Simulation summary

## GeI2 [P63mc], on the lattice of GeAt2
MS2 results
hole mass (harmonic mean over directions): 1.686 m_e